When K₂HOCl (P2₁/m) (uniaxial [001] strain of +1%) is calculated with r2SCAN, the energy relative to the unstrained structure is 0.199 meV/atom and the axial stress under uniaxial loading (tensile positive) is 0.309 GPa. We ran PBEsol+D3(BJ) on CaO (quicklime) (sheared by +5.4% between the [110] and [001] axes) and found that its energy relative to the unstrained structure is 9.424 meV/atom and its shearing stress (τ) is 4.288 GPa. We ran PET-MAD-S 1.6 (machine-learned potential) on SrAg₂PbS₄ (I4̄2m) (+1.5% strain along the [100] axis, no transverse cell relaxation) and found that its energy relative to the unstrained structure is 1.905 meV/atom and its axial stress under uniaxial loading (tensile positive) is 1.693 GPa. When AlB4N3P2 (R3m) (-1% biaxial strain in the (0001) plane) is calculated with PBEsol, the energy relative to the unstrained structure is 2.988 meV/atom and the ⟨σ∥⟩ (tension positive) is -5.082 GPa. We ran PET-MAD-S 1.6 (machine-learned potential) on MgTi₂O₄ (Fd3̄m) (uniaxial [001] strain of +1%) and found that its energy relative to the unstrained structure is 0.394 meV/atom and its axial stress under uniaxial loading (tensile positive) is 1.242 GPa. When MgTe (magnesium telluride) (R3m) (ε_biax = +1% in the (0001) plane, all other strains zero) is calculated with PBEsol, the energy relative to the unstrained structure is 1.693 meV/atom and the ⟨σ∥⟩ (tension positive) is 0.798 GPa. We ran PET-MAD-S 1.6 (machine-learned potential) on ordered Ba₀.₅Ca₀.₅InAlTe₄ (P422) (-3% (001) biaxial strain) and found that its energy relative to the unstrained structure is 10.95 meV/atom and its ⟨σ∥⟩ (tension positive) is -1.726 GPa. When YPb₂ (Cmcm) (+0.75% (100) biaxial strain) is calculated with PET-MAD-S 1.6 (machine-learned potential), the energy relative to the unstrained structure is 0.731 meV/atom and the ⟨σ∥⟩ (tension positive) is 0.537 GPa. When rock-salt gallium nitride (uniaxial [001] strain of +1%) is calculated with GFN1-xTB (tight binding), the energy relative to the unstrained structure is 0.607 meV/atom and the axial stress under uniaxial loading (tensile positive) is 1.752 GPa. We ran r2SCAN on Ga₂AlP₂As (P3m1) (ε_biax = +3.6% in the (0001) plane, all other strains zero) and found that its energy relative to the unstrained structure is 32.34 meV/atom and its ⟨σ∥⟩ (tension positive) is 6.382 GPa. When ordered Hg₀.₅Mg₀.₅Se (Pmc2₁) (+1.2% (001) biaxial strain) is calculated with PET-OMAD-S+D3(BJ) (machine-learned potential), the energy relative to the unstrained structure is 1.729 meV/atom and the ⟨σ∥⟩ (tension positive) is 0.865 GPa. When Ba₃In₂O₆ (I4/mmm) (uniaxial [110] strain of +1%) is calculated with PBEsol, the energy relative to the unstrained structure is 0.826 meV/atom and the axial stress under uniaxial loading (tensile positive) is 1.548 GPa. When LaIrH6 (R-3m) (+1.2% biaxial strain in the (11-20) plane) is calculated with vdW-DF-cx, the energy relative to the unstrained structure is 1.296 meV/atom and the ⟨σ∥⟩ (tension positive) is 1.849 GPa. When beta-MoSi2 (P6222) (+2.4% biaxial strain in the (10-10) plane, other dimensions held) is calculated with BEEF-vdW, the energy relative to the unstrained structure is 23.75 meV/atom and the ⟨σ∥⟩ (tension positive) is 11.34 GPa. When ordered In₀.₂Ga₀.₂Al₀.₆P (Imm2) (+1% (001) biaxial strain) is calculated with MACE-MPA-0+D3(BJ) (machine-learned potential), the energy relative to the unstrained structure is 1.386 meV/atom and the ⟨σ∥⟩ (tension positive) is 1.044 GPa. We ran r2SCAN on ordered Mg₀.₅Zn₀.₅O (P4̄m2) (-3% (001) biaxial strain) and found that its energy relative to the unstrained structure is 8.480 meV/atom and its ⟨σ∥⟩ (tension positive) is -3.900 GPa. When SbTe₅ (P2/m) (ε_biax = +3% in the (001) plane, all other strains zero) is calculated with HSEsol, the energy relative to the unstrained structure is 15.76 meV/atom and the ⟨σ∥⟩ (tension positive) is 2.463 GPa. We ran r²SCAN+D4 on AsSeCl (P3m1) (+3% biaxial strain in the (0001) plane, other dimensions held) and found that its energy relative to the unstrained structure is 14.13 meV/atom and its ⟨σ∥⟩ (tension positive) is 3.058 GPa. We ran LDA on Be2Mg2Se3Te (R3m) (+1% uniaxial strain along [1-100]) and found that its energy relative to the unstrained structure is 0.456 meV/atom and its axial stress under uniaxial loading (tensile positive) is 0.671 GPa. We ran MACE-MPA-0 (machine-learned potential) on ilmenite-type ZnSiO3 (R-3) (-1.5% uniaxial strain along [1-100]) and found that its energy relative to the unstrained structure is 1.851 meV/atom and its axial stress under uniaxial loading (tensile positive) is -4.202 GPa. We ran optB88-vdW on Li₂TlAsI₆ (R3̄) (+2% strain along the [0001] axis, no transverse cell relaxation) and found that its energy relative to the unstrained structure is 0.654 meV/atom and its axial stress under uniaxial loading (tensile positive) is 0.272 GPa. When Sn₂PbSi (I4̄2d) (uniaxial [110] strain of -2%) is calculated with HSE06, the energy relative to the unstrained structure is 3.097 meV/atom and the axial stress under uniaxial loading (tensile positive) is -1.550 GPa. We ran PBEsol on FrRb2TaO4 (I-42m) (+2% biaxial strain in the (001) plane) and found that its energy relative to the unstrained structure is 2.493 meV/atom and its ⟨σ∥⟩ (tension positive) is 0.878 GPa. When ordered CdS₀.₂Te₀.₈ (I4̄) (sheared by +1.12% between the [001] and [110] axes) is calculated with PBEsol, the energy relative to the unstrained structure is 0.259 meV/atom and the shearing stress (τ) is 0.232 GPa.